Calculated properties

Crystal & Symmetry & Method & Calculated band gap [eV] \\
\hline
HfNiAuSi2 & No. 119 & HSE06 hybrid DFT & 0.00 \\